{"formula": "TiFeRuSi", "sg": "F-43m", "case": "Al on Si's site", "xc": "r2SCAN with HSE06 band edges", "acceptor level (0/-1) above E_v [eV]": 0.00, "acceptor level (0/-1) below E_c [eV]": 1.37}
{"formula": "I₃NaO₈", "sg": "P-4, tetragonal", "case": "Naᵢ, in equilibrium with the phases into which the crystal would decompose", "xc": "r2SCAN with HSE06 band edges", "remark": "further charges may be stable", "formation energy with the Fermi level at midgap [eV]": 1.36}
{"formula": "Mo", "sg": "Im-3m", "case": "(211) surface, ending in Mo over Mo", "xc": "r2SCAN meta-GGA", "shift of the outer Mo atoms toward the vacuum, relative to the slab midplane [Å]": -0.20}
{"formula": "MnP-type GeNi", "case": "isolated As impurity", "xc": "r2SCAN meta-GGA", "remark": "it replaces Ge", "dissolution enthalpy under solute-saturated conditions [eV]": 0.12, "solute relaxation volume [Å³ per solute atom]": 1.0}
{"formula": "alpha-B₃O₆Pr(010) surface", "case": "outermost layer 2 B, subsurface 2 O, from the bulk band edges", "xc": "HSE06 hybrid DFT", "remark": "4f levels left out", "E_vac − E_VBM [eV]": 8.34}
{"formula": "ordered Hf₀.₅Zr₀.₅O₂", "sg": "Pc, monoclinic", "case": "V_O, an ordered alloy", "xc": "r2SCAN meta-GGA", "double donor level (+2/+1) above E_v [eV]": 2.94, "donor level (+1/0) above E_v [eV]": 3.09, "acceptor level (0/-1) above E_v [eV]": 4.26, "double acceptor level (-1/-2) above E_v [eV]": 4.48}
{"formula": "BrClZn", "sg": "Cmc2₁, orthorhombic", "xc": "HSE06 hybrid DFT", "calculated 1L band gap [eV]": 5.40}
{"formula": "Ba7Fe(BO3)6", "sg": "P-1", "xc": "r2SCAN meta-GGA", "heat of formation [eV atom⁻¹]": -2.85}
{"formula": "C₄H₅LiO₂(40-1) surface", "sg": "C2/c, monoclinic", "case": "outermost layer H (out of H₂C), subsurface HC (out of H₂C) and LiH₂C₂O, from the bulk band edges", "xc": "HSE06 hybrid DFT", "E_vac − E_CBM [eV]": 1.87}
{"formula": "FeLi₂O₄Si(010) surface", "sg": "Pmn2₁, orthorhombic", "case": "outermost layer 2 Li, subsurface 2 O", "xc": "r2SCAN+U", "shift of the outer Li atoms toward the vacuum, relative to the slab midplane [Å]": -0.17}
{"formula": "O₉Ta₂Te₂", "sg": "P2₁/c, monoclinic", "case": "Ti_Ta, site 4e at 0.37 0.0 0.6", "xc": "r2SCAN with HSE06 band edges", "remark": "further charges may be stable", "number of unpaired electrons (q = +2)": 1, "number of unpaired electrons (q = 0)": 1, "number of unpaired electrons (q = -1)": 0.00, "number of unpaired electrons (q = -2)": 1}
{"formula": "CMgN₂", "sg": "R-3m, rhombohedral", "case": "Mgᵢ", "xc": "r2SCAN with HSE06 band edges", "number of unpaired electrons (q = +2)": 0.00, "number of unpaired electrons (q = +1)": 1, "number of unpaired electrons (q = 0)": 0.00}
{"formula": "CaGe₂Ni₂(001) surface", "sg": "I4/mmm, tetragonal", "case": "outermost layer half a layer of Ca, subsurface Ge", "xc": "r2SCAN meta-GGA", "shift of the outer Ca atoms toward the vacuum, relative to the slab midplane [Å]": -0.36}
{"formula": "Ba₆FNSn₂(100) surface", "sg": "Fm-3m, cubic", "case": "outermost layer Ba, subsurface 2 Sn and, on the other side, outermost layer Ba₄NF, subsurface BaSn₂", "xc": "r2SCAN+rVV10", "average surface formation energy [J m⁻²]": 0.73, "mean tensile surface stress averaged over in-plane directions [N/m]": 0.6}
{"formula": "beta-OPb", "sg": "Pbcm, orthorhombic", "case": "Oᵢ", "xc": "HSE06 hybrid DFT", "transition level (+2/0) above E_v [eV]": 0.70, "transition level (+2/0) below E_c [eV]": 2.25, "transition level (0/-2) above E_v [eV]": 1.87, "transition level (0/-2) below E_c [eV]": 1.09}
{"formula": "Cu₄S₄Ti", "sg": "I-42m, tetragonal", "xc": "r2SCAN meta-GGA", "heat of formation [eV atom⁻¹]": -0.73}
{"formula": "ordered InSe₀.₅S₀.₅", "sg": "P3m1, trigonal", "xc": "r2SCAN+rVV10", "E_exfol [meV Å⁻²]": 8.9, "exfoliation energy E_exf [meV/atom]": 31, "exfoliation energy for a more favorable stacking order [meV Å⁻²]": 15.7, "work function difference ΔΦ between the two faces of the monolayer [eV]": 0.36}
{"formula": "alpha-Al₂O₃", "sg": "R-3c, rhombohedral", "case": "(V_Al + N_O) complex", "xc": "r2SCAN meta-GGA", "remark": "N_O–v_Al can rearrange into a lower defect", "acceptor level (0/-1) above E_v [eV]": 1.75, "transition level (-1/-3) above E_v [eV]": 2.15}
{"formula": "Hf₃O₈Si(100) surface", "sg": "P-43m, cubic", "case": "outermost layer 2 O, subsurface 2 Hf, from the bulk band edges", "xc": "r2SCAN meta-GGA", "E_vac − E_CBM [eV]": 3.24}
{"formula": "perovskite NiO₃Sm(121) surface", "sg": "Pnma, orthorhombic", "case": "outermost layer 4 O, subsurface O", "xc": "r2SCAN meta-GGA", "work function Φ [eV]": 5.92}
{"formula": "half-Heusler ScPdSb", "sg": "F-43m", "case": "Te on Sb's site", "xc": "HSE06 hybrid DFT", "remark": "further charges may be stable", "donor level (+1/0) above E_v [eV]": 0.44, "donor level (+1/0) below E_c [eV]": 0.03}
{"formula": "cubic K₃Sb", "case": "V_Sb", "xc": "HSE06 hybrid DFT", "double donor level (+2/+1) above E_v [eV]": 0.66, "double donor level (+2/+1) below E_c [eV]": 0.81, "donor level (+1/0) above E_v [eV]": 1.46, "donor level (+1/0) below E_c [eV]": 0.01}
{"formula": "Li₈O₆Pb", "sg": "R-3, rhombohedral", "case": "N_O, in the growth that favours it most", "xc": "r2SCAN with HSE06 band edges", "formation energy with the Fermi level at midgap [eV]": 4.81}
{"formula": "SnO", "sg": "P4/nmm", "case": "He migration by the interstitial mechanism, tetragonal, charge 0", "xc": "r2SCAN meta-GGA", "migration barrier in the (0 0 1) plane [eV]": 0.54, "upper bound on the 3D migration barrier [eV]": 1.79}